[r²SCAN] 3R-ScCuO₂, uniaxial [11̄00] strain of -0.8%: cell parameter along the c axis = 17.06 Å, theoretical density = 4.610 g/cc, mean nearest-neighbour (NN) spacing = 1.894 Å, shortest bond length from O to its first coordination sphere = 1.822 Å, longest O bond length in the first coordination shell = 1.822 Å, ⟨ε_⊥⟩ = 0.176 % [experimental value: unstrained ScCuO2 (delafossite, R-3m): a = 3.22, c = 17.099 Å]
[r²SCAN] CaGe2Zn2 (space group I4/mmm) (remark: doubtful: two programs disagree under PBEsol): cell parameter along the c axis = 10.60 Å [experimental value: a = 4.21, c = 10.85 Å (ThCr2Si2 type)]
[HSE] tetragonal Cs₄TlI₄Cl (space group I4), uniaxial [100] strain of +1.6%: cell parameter along the c axis = 7.764 Å, theoretical density = 3.869 g/cc, mean nearest-neighbour (NN) spacing = 3.468 Å, shortest bond length from Tl to its first coordination sphere = 3.000 Å, longest Tl bond length in the first coordination shell = 3.000 Å, ⟨ε_⊥⟩ = -0.383 %
[r²SCAN] tetragonal Fe₅NiGa₂ (space group I4/mmm), -1% biaxial strain parallel to (100): cell parameter along the c axis = 7.465 Å, theoretical density = 8.398 g/cc, mean nearest-neighbour (NN) spacing = 2.495 Å, shortest bond length from Ni to its first coordination sphere = 2.495 Å, longest Ni bond length in the first coordination shell = 2.578 Å, strain component in the direction normal to (100) = 0.536 %
[r²SCAN] tetragonal OsGaTl (space group I4mm) (remark: doubtful): cell parameter along the c axis = 9.825 Å, average distance from the Tl site to its 10 nearest neighbors = 3.037 Å
[r²SCAN] corundum-type gallium(III) oxide, +2% biaxial strain parallel to (101̄0): cell parameter along the c axis = 13.74 Å, theoretical density = 6.253 g/cc, mean nearest-neighbour (NN) spacing = 1.936 Å, shortest bond length from Ga to its first coordination sphere = 1.933 Å, longest Ga bond length in the first coordination shell = 2.117 Å, strain component in the direction normal to (101̄0) = -1.500 % [experimental value: unstrained Ga2O3 (corundum, R-3c): a = 4.982, c = 13.439 Å; unstrained Ga2O3 (α, R-3c): density = 6.4 g/cm³]
[r²SCAN] Ga (space group R-3m), at 2 GPa (remark: doubtful: two programs disagree under PBEsol): cell parameter along the c axis = 18.19 Å
[r²SCAN] trigonal AgCuF₆ (space group P312) (remark: doubtful): cell parameter along the c axis = 4.651 Å
[HSE] rhombohedral Cs₃Au₃P₂ (space group R3̄m), uniaxial [112̄0] strain of +2.25%: cell parameter along the c axis = 20.25 Å, theoretical density = 6.474 g/cc, mean nearest-neighbour (NN) spacing = 2.858 Å, shortest bond length from Au to its first coordination sphere = 2.385 Å, longest Au bond length in the first coordination shell = 2.387 Å, ⟨ε_⊥⟩ = -0.647 %
[r²SCAN] AgRhO2 (space group P63/mmc) (remark: doubtful: two programs disagree under PBEsol): cell parameter along the c axis = 12.45 Å
[r²SCAN] tetragonal Fr₂RbH₃ (space group I4/mmm), -3% biaxial strain parallel to (100): cell parameter along the c axis = 18.43 Å, theoretical density = 4.809 g/cc, mean nearest-neighbour (NN) spacing = 2.995 Å, shortest bond length from Rb to its first coordination sphere = 2.902 Å, longest Rb bond length in the first coordination shell = 3.166 Å, strain component in the direction normal to (100) = 1.844 %
[r²SCAN] RbCO3 (space group R-3c), -2.4% biaxial strain in the (11-20) plane: cell parameter along the c axis = 20.60 Å, theoretical density = 2.456 g/cc, mean nearest-neighbour (NN) spacing = 1.584 Å, shortest bond length from Rb to its first coordination sphere = 2.850 Å, longest Rb bond length in the first coordination shell = 2.908 Å, strain component in the direction normal to (112̄0) = 2.397 %